First-principles data

La₂Si₂O₇ in the amorphous state, reaction Si-O + H2 → Si-H + H-O of one molecule with one Si-O bond, local environment of one typical 1.61 Å bond: 4 O around the attacked Si, 1 Si and 2 La around the leaving O, whose remaining bonds make 100° and 143° with that bond by r2SCAN+rVV10 (remark: a learned potential made the glass) => zero-point correction to the energy of the molecule beside the bond before it reacts (relative to the free gas and the empty glass) 0.21 eV
amorphous InGaZnO4 (cooled at 3 K/ps), Zn atom (bonded to 4 O; 3.93 Å from the defect) at an O vacancy holding two H (charge 0; as two H on metals; the missing O was bonded to 2 In and 2 Zn; nearest metals In at 2.0 Å, Zn at 2.0 Å, Zn at 2.2 Å, In at 2.7 Å and Ga at 3.3 Å) by HSE06 on r2SCAN geometries (remark: such values missed their lab check; a learned potential made the glass) => quadrupole coupling C_Q of ⁶⁷Zn 17.5 MHz
Ga₂O₃ in the amorphous state, O atom (bonded to 2 Ga; 3.96 Å from the defect) at interstitial H (charge +1; as a hydroxyl; nearest metals Ga at 2.5 Å, Ga at 2.5 Å, Ga at 2.8 Å, Ga at 2.9 Å and Ga at 3.2 Å) by DFT-r2SCAN (remark: not checked against measurements; a learned potential made the glass; includes a lasting rearrangement of the glass; without the cell's charged background, about 0.2 eV higher per unit of positive charge; with the core hole its sign may differ) => initial-state O 1s binding-energy shift (relative to its element's mean in the defect-free film) 0.17 eV, initial-state O 1s binding-energy shift (relative to the same atom without the defect) -0.09 eV
gaseous AlH2Ph, name: dihydrido(phenyl)aluminium by binary-encounter-Bethe (BEB) theory on G0W0 levels//ωB97X-D3(BJ) (remark: not checked against measurements) => electron-impact ionization rate coefficient (Maxwellian electrons, kT = 2 eV) 6.3e-16 m³/s, electron-impact ionization rate coefficient (Maxwellian electrons, kT = 3 eV) 4.8e-15 m³/s, electron-impact ionization rate coefficient (Maxwellian electrons, kT = 5 eV) 2.9e-14 m³/s, electron-impact ionization rate coefficient (Maxwellian electrons, kT = 10 eV) 1.4e-13 m³/s
the reaction RhCl(CO)2* → RhCl(CO)* + CO* on Rh(211) precovered with 7.5 O per nm², 1.07 nm² cell by harmonic transition-state theory on RPBE//rev-vdW-DF2 (remark: the layer rearranges into a higher form than its reference, and a lower one may exist; the barrier may be too high, as the path starts above the reactants' lowest state; may be too fast, as any rise to the separated fragments isn't counted) => log10 of the forward rate constant in s⁻¹ (200 °C) 7.6, log10 of the forward rate constant in s⁻¹ (300 °C) 8.6, log10 of the forward rate constant in s⁻¹ (400 °C) 9.3
wurtzite-phase Al₀.₆₇Sc₀.₃₃N(0001) layer between two molybdenum (110) contacts held at the same potential, 8 cation planes thick, ordered alloy with zigzag chains of the rarer cation, bcc Mo strained to fit the film, abrupt single-domain model, with 1/3 N added for each outermost cation at its top interface, polarized toward the top interface, planes counted from the interface that the polarization points away from by r2SCAN+rVV10 (remark: not checked against measurements) => density of states at the Fermi level in cation plane 7 0.0040 per eV per cation, density of states at the Fermi level in cation plane 8 0.034 per eV per cation
Ga3AlP4 in P-43m, interstitial K, an ordered alloy by DFT-r2SCAN => Bader charge of the K atom (defect charge +1) 0.59 e
amorphous In-Ga-Zn oxide (In:Ga:Zn = 10:1:1), O atom (bonded to 3 In; to 4 In without the defect; 3.11 Å from the defect) at an O vacancy (charge 0; the missing O was bonded to 3 In and 1 Ga; nearest metals Ga at 1.7 Å, In at 1.9 Å, In at 2.4 Å, In at 2.9 Å and In at 3.5 Å) by DFT-r2SCAN (remark: not checked against measurements; a learned potential made the glass; with the core hole its sign may differ) => initial-state O 1s binding-energy shift (relative to its element's mean in the defect-free film) 0.07 eV, initial-state O 1s binding-energy shift (relative to the same atom without the defect) 0.00 eV
a-GaZnO (Ga:Zn = 1:2), Zn atom (bonded to 4 O; 2.76 Å from the defect) at an O vacancy (charge +2; the missing O was bonded to 1 Ga and 3 Zn; nearest metals Zn at 2.5 Å, Zn at 2.7 Å, Zn at 2.8 Å, Zn at 2.9 Å and Ga at 3.0 Å) by DFT-r2SCAN (remark: such values missed their lab check; a learned potential made the glass; includes a lasting rearrangement of the glass) => quadrupole coupling C_Q of ⁶⁷Zn 36.1 MHz, field-gradient asymmetry η 0.76
bare Co(0001), C atom (in C2H6Al; bonded to 3 H and Al; one of 2 alike) of the adsorbed product of the step AlMe3 → AlMe2* + Me*, coverage 1.19 per nm² by RPBE ΔSCF on r2SCAN+rVV10 geometries (remark: its lab check passed, but had no case like this; the product may have lower forms) => core-level C 1s binding energy (from the Fermi level, calibrated to one measured line) 283.10 eV
SiH₃N(CH₃)₂ adsorbed on the CH₃O-precovered Si-terminated TaSi₂(101̄2) surface (7.9 CH₃O/nm²), surface cell area 1.53 nm² by RPBE//rev-vdW-DF2 (remark: the same calculation in rev-vdW-DF2 missed its lab check on clean surfaces; the surface itself rearranges; the layer rearranges into a lower form than its reference; an adsorbed state may be short-lived; it may split as it lands; the layer has a lower arrangement that the search missed; the search may have missed a lower arrangement of the layer; may include a further rebuilding of the surface) => adsorption energy (negative if bound) 0.17 eV
the aqueous oxidation of the Si-H bond of SiH2(SiH3)-H (a cluster model of silicon) by H2O2 with F⁻, 3 further explicit waters, etchant at 1 mol/L, its parts already together, multistep oxidation by ωB97M-V/SMD//B3LYP-D4 (remark: this method missed its lab check) => Gibbs energy of the reactant complex relative to the separated reactants (25 °C) 23.4 kJ/mol, Gibbs energy of the first transition state relative to the separated reactants (Si-F forms, 25 °C) 55.7 kJ/mol, Gibbs energy of the intermediate relative to the separated reactants (adduct, 25 °C) 53.4 kJ/mol, Gibbs energy of the second transition state relative to the separated reactants (H-O forms, Si-H breaks, O-O breaks and H transfer, 25 °C) 126.5 kJ/mol, Gibbs energy of the product complex relative to the separated reactants (25 °C) -392.5 kJ/mol
the second intermediate in the aqueous cleavage of the Si-Si bond of Si(SiH3)(OH)2-SiH3 (a cluster model of silicon) by F⁻, 4 further explicit waters, etchant at 1 mol/L, associative path; at this point: with the bond broken and a new group on the center by ωB97M-V/SMD//B3LYP-D4 => intrinsic atomic orbital charge on the central Si 1.59 e, intrinsic atomic orbital charge on the leaving Si -0.24 e, Si-F Wiberg bond order (new bond) 0.60
partially Cl-exchanged GaN(101̄0) (6.1 OH per nm² replaced by Cl), originally with one OH on each top Ga and one H on each top N, removal of one surface atom as GaCl3(g), 0.99 nm² surface cell by RPBE//r2SCAN+rVV10 (remark: not checked against measurements; an upper bound) => removal energy (at the easiest site found, with any ligands taken from the surface) 3.78 eV
the transition state of the gas-phase ligand exchange Ir(Me-amd)(CO)2 + Al(CH3)3 → Ir(CH3)(CO)2 + Al(Me-amd)(CH3)2, singlet path, step 1 of 2; Me-amd: N,N'-dimethylacetamidinate by ωB97X-D3(BJ) => magnitude of the imaginary frequency 94 cm-1, total Hirshfeld charge on the first reactant's atoms 0.19 e
tetragonal MoSi₂ in I4/mmm, substitutional Mn impurity at the Mo site, chemical-potential range limited by precipitation of the pure elements or by vacancies forming spontaneously, without other compounds as competing phases by RPBE on r2SCAN geometries (remark: not checked against measurements; may not be converged with the cell's size) => solution energy (Mo-rich, Mn from bulk Mn) 0.88 eV, solution energy (Si-rich, Mn from bulk Mn) -0.50 eV
adsorbate-free GaAs(110), gain peak (mostly the symmetric C-H stretch of CH3 bonded to Si) in the infrared difference spectrum (after less before, reacting groups only, field normal to the surface, 20 cm-1 line width) of the step SiMe3(NMe2) → SiMe3* + NMe2*, cell area 1.4 nm² by r2SCAN+rVV10 (remark: not checked against measurements; the product may have lower forms) => infrared intensity gained (per cell, as that of one line of the same height) 3.3 km/mol
the reaction Ru(PhEt)(chd)* → Ru(cyclo[C(CH2CH2)CHCHCHCHCH])(chd)* + H* on Ru(10-15) precovered with 1.2 PhEt per nm², 1.69 nm² cell, PhEt: ethylbenzene, chd: 1,3-cyclohexadiene by r2SCAN+rVV10//rev-vdW-DF2 (remark: the same calculation in rev-vdW-DF2 missed its lab check on clean surfaces' barriers; an adsorbate's ring lies on the surface, and has nearly left its metal) => activation barrier from the adsorbed reactant 0.97 eV
4H-SiC, defect pair of a substitutional P impurity at the Si site and a substitutional Ti impurity at the Si site, lowest formation energy configuration for each q by DFT-r2SCAN (remark: not checked against measurements) => relaxation volume (charge 0) 4.4 Å³, slope of the formation energy with tensile biaxial strain in the (001) plane (charge 0) -175 meV/%, slope of the formation energy with tensile strain under uniaxial stress along [100] (charge 0, minimum over orientations) -106 meV/%, slope of the formation energy with tensile strain under uniaxial stress along [100] (charge 0, maximum over orientations) -52 meV/%
In2O3 (Ia-3) with Pb on 3.12% of the In sites (9.5×10²⁰ cm⁻³), periodic array of neutral dopants, site beside 6 O, at the undoped r2SCAN lattice, site symmetry 2, no spin-orbit coupling by TASK on r2SCAN geometries (remark: not checked against measurements; another form is close in energy, and other methods may prefer it; its carriers are neither clearly free nor bound) => magnetic moment per dopant 0.87 μB, magnetic moment on Pb 0.28 μB, magnetic moment on Pb's neighbors 0.45 μB
wurtzite AlN in P63mc, Hg on Al's site, charge 0, spin 1/2, about C3v symmetry, nucleus: N with 3 Al at 1.83 to 1.87 Å and 1 Hg at 2.16 Å, 3.54 Å from the atom with the most spin, mean of 3 alike by PBEsol on HSE06 geometries => isotropic ¹⁴N hyperfine coupling a 0.67 MHz, axial ¹⁴N hyperfine coupling b (A∥ = a + 2b) 3.05 MHz, quadrupole coupling eQVzz/h of ¹⁴N 1.96 MHz, net spin on the atom (in its Voronoi cell) 0.060 electrons
low-cristobalite SiO₂(101) carrying 4.9 single (Q³) SiOH groups per 100 Å², reaction O-InMe2* + OH → O-InMe(OH)* + Me (ligand's substitution by a radical; following O-H* + InMe3 → O-InMe2* + CH4; the grafted In is bonded to one O and one OH of the surface), 1.63 nm² supercell by r2SCAN+rVV10 => change in the cell's outward dipole (after the step, with any gaseous product gone, from the surface before the step) 0.12 e Å
ordered Hf₀.₅Zr₀.₅O₂ in Pc, substitutional Au impurity at the Hf site, net magnetization 0 μB (q = -3), 1 μB (q = -4) by DD-r2SCAN + one-dimensional multiphonon theory with HSE06 coupling (remark: it has rearranged away from the named sites; one charge is never the lowest (negative U); from an extrapolated curve; the repulsion is overstated; such values missed their lab check badly, and real capture can be far faster) => direct multiphonon capture cross-section at 300 K (electron capture at charge -3) 1.8e-21 cm²
surface reaction Pt(cyclo[C(CH₂)CHCHCHCH])(CH₃)₃_ads → Pt(CH₃)₃_ads + cyclo[C(CH₂)CHCHCHCH]_ads on Pt(111) by harmonic transition-state theory on RPBE//rev-vdW-DF2 => log10 of the backward rate constant in s⁻¹ (300 °C, per site at unit coverages) -2.7
Si(110), with one H on each top Si atom, etch step (*Si)(*SiH)2Si(OCH3) + HF(g) → (*Si)(*SiH)SiF(OCH3) + *SiH2 (HF breaking the Si-Si chain bond), 1.25 nm² cell by HSE06-D3(BJ)//r2SCAN+rVV10 (remark: not checked against measurements) => adsorption energy before reaction (negative if bound) -0.32 eV, reaction energy (from the separated reactants to the product) -0.11 eV
fluorine-passivated α-Al₂O₃(0001) with 15.3 fluorine atoms per nm², ligand transfer F* + TiCl4 → Cl* + TiFCl3, which hands Cl to a top Al atom (originally bonded to 3 O and 3 F; already with 1 Cl in place of as many F), 1.37 nm² surface cell by rev-vdW-DF2//r2SCAN+rVV10 (remark: r2SCAN+rVV10 missed its lab check on barriers; a higher saddle may lie on the way; a surface atom is also pulled from its site; the product has a lower form) => overall barrier (largest rise from any state to a later one, desorption included) 2.22 eV
(111)-oriented polar orthorhombic HfO₂ (space group Pca2_1) between short-circuited (0001)-oriented ruthenium electrodes, 6 cation planes thick, hcp Ru strained to fit the film, abrupt single-domain model, polarization counted from cubic fluorite, with 1/2 O removed and 1/2 N added for each outermost cation at its top interface, polarized toward the top interface by RPBE on r2SCAN+rVV10 geometries (remark: the same calculation in HSE06 missed its lab check) => electron barrier (interface that the polarization points away from) 1.89 eV, electron barrier (interface that the polarization points toward) 1.78 eV, hole barrier (interface that the polarization points away from) 2.64 eV, hole barrier (interface that the polarization points toward) 2.75 eV
first transition state in the aqueous cleavage of the Si-Si bond of Si(SiH3)3-SiH3 (a cluster model of silicon) by OH⁻ with N(CH3)4⁺, 3 further explicit waters, etchant at 1 mol/L, its parts already together, associative path; at this point: Si-O forms by B3LYP-D4/C-PCM => Si-Si distance (bond to the leaving group) 2.345 Å, magnitude of the imaginary frequency 75 cm-1, Si-O distance (forming bond) 2.102 Å, angle between the forming bond and the bond to the leaving group 85 degrees
supported Zn_4 cluster on a single layer of MoS₂, unreacted with the surface by RPA@PBEsol//r2SCAN+rVV10 (remark: not checked against measurements; its convergence wasn't tested) => energy of the heaped or upright form less the flat-lying form -0.04 eV
β-Si₃N₄(0001) covered with NH₂ (6.0 nm⁻²) and NH (6.0 nm⁻²), band of the C-C stretch of CH3 bonded to C (mixed with the N-C stretch of CH3 bonded to N; the higher in wavenumber of 2 such; 2 modes per cell) at the reacting site before the step N-Hf(NH2)(NEtMe)2* + NH3 → N-Hf(NH2)2(NEtMe)* + HNEtMe (earlier: Hf(NEtMe)4 binds at N-H and loses NEtMe as HNEtMe, then NH3 replaces the grafted group's NEtMe with NH2, releasing HNEtMe), cell area 1.5 nm² by DFT-PBEsol (remark: such values missed their lab check in r2SCAN+rVV10) => harmonic wavenumber (intensity-weighted mean) 1037 cm-1
cubic AuAl₂ in Fm3̄m, vacancy-assisted vanadium migration, substitutional on the Al site, paired with V_Al by PBEsol on r2SCAN geometries (remark: the same calculation in r2SCAN missed its lab check) => activation energy of diffusion at a fixed vacancy concentration 0.94 eV
acid hydrolysis of the Si–O bond in the SiO₂ cluster model Si(OH)₂F-OSi(OH)₃ by aqueous H₃O⁺, no further explicit solvent waters, etchant at 1 M, associative pathway by r2SCAN-D4/SMD//B3LYP-D4 (remark: this method missed its lab check; the change with temperature is unreliable; with so few waters the barrier may be far off) => log10 of the Eyring rate per bond in s⁻¹ (80 °C, 1 mol/L of etchant) -1.9, log10 of the Eyring rate per bond in s⁻¹ (160 °C, 1 mol/L of etchant) 0.4